DFT results

NbRh intermetallic (P4/mmm, no. 123)
functional: GGA-PBE
magnetic moment per atom: 0.00 μ_B/atom

LiPt intermetallic (P6_3/mmc, no. 194)
functional: GGA-PBE
magnetic moment per atom: 0.00 μ_B/atom

CaPdAs (calcium palladium arsenide) (P6_3/mmc, no. 194)
functional: r²SCAN
magnetic moment per atom: 0.00 μ_B/atom

LiHS (P4/nmm, no. 129)
functional: r2SCAN+rVV10
magnetic moment per atom: 0.00 μ_B/atom

ilmenite-type LiTaO3 (R-3, no. 148)
functional: r²SCAN
magnetic moment per atom: 0.00 μ_B/atom

SrAlSi (strontium aluminum silicide) (P-6m2, no. 187)
functional: r²SCAN
magnetic moment per atom: 0.00 μ_B/atom

Mg2GeSe4 (I-4, no. 82)
functional: HSE06+D3
magnetic moment per atom: 0.00 μ_B/atom

Y2PCl2 (R-3m)
functional: rev-vdW-DF2
magnetic moment per atom: 0.00 μ_B/atom

Zr9Pb2C8 (zirconium lead carbide) (R-3m, no. 166)
functional: r2SCAN+rVV10
magnetic moment per atom: 0.00 μ_B/atom

NaLa8H8S6 (R3m, no. 160)
functional: r²SCAN
magnetic moment per atom: 0.00 μ_B/atom

L12 YPt3
functional: GGA-PBE
magnetic moment per atom: 0.00 μ_B/atom

TiNb5Ni2Si6 (titanium niobium nickel silicide) (Imm2, no. 44)
functional: r²SCAN
magnetic moment per atom: 0.00 μ_B/atom

Y2H3Se (P4/nmm)
functional: r2SCAN+rVV10
magnetic moment per atom: 0.00 μ_B/atom

Cu11Sb3 (copper antimonide) (Amm2, no. 38)
functional: r²SCAN
magnetic moment per atom: 0.00 μ_B/atom

CuAl5Se8 (F-43m)
functional: r2SCAN+rVV10
magnetic moment per atom: 0.00 μ_B/atom

NaCl-type SnAs
functional: GGA-PBE
magnetic moment per atom: 0.00 μ_B/atom